Simulation summary

compound	symmetry	method	result
cubic La$_3$BiO	Pm-3m, cubic	r2SCAN+rVV10	average net Bader charge per La atom 1.08 e; average net Bader charge per Bi atom -1.76 e; average net Bader charge per O atom -1.48 e
monoclinic TlMnTiCl$_6$	Cc, monoclinic	r2SCAN+U+rVV10	m$_e$* 11.00 m_e
tetragonal HfNbCu$_2$Si$_4$	P4mm, tetragonal	r²SCAN	reflectivity (450 nm) 51 %; reflectivity (550 nm) 52 %; reflectivity (633 nm) 60 %; reflectivity (650 nm) 59 %
monoclinic C$_{14}$H$_{12}$Br$_2$O$_6$Zn	C2/c, monoclinic	HSE06	calculated minimum direct energy gap 4.42 eV; calculated band-gap energy (incl. SOC) 4.41 eV
rhombohedral Pd$_2$CuIn$_4$	R-3m, rhombohedral	r²SCAN	E$_f$ -0.31 eV atom⁻¹
Zr6Rh5Pd	Immm	r²SCAN	average volume of zirconium atoms by Bader partitioning 13.7 Å^3; average volume of rhodium atoms by Bader partitioning 22.0 Å^3; average volume of palladium atoms by Bader partitioning 21.6 Å^3
monoclinic Cs$_2$Ce$_2$HfS$_6$	C2/m, monoclinic	r2SCAN+rVV10	magnitude of m$_s$(Ce) with SOC 0.96 Bohr magnetons; total m$_s$ (with SOC) 1.98 μB per formula unit
tetragonal CaLaRu$_2$Sn$_2$	P4mm, tetragonal	r²SCAN	plasma energy 2.39 eV; Fermi velocity v$_F$ (rms) 3.03 ×10⁵ m/s; figure of merit ρ$_{0λ}$ 26.6 ×10⁻¹⁶ Ω m²; lowest free-carrier plasma energy 1.99 eV; maximum plasma frequency 2.57 eV; resistivity scaling figure of merit ρλ for the best axis 23.5 ×10⁻¹⁶ Ω m²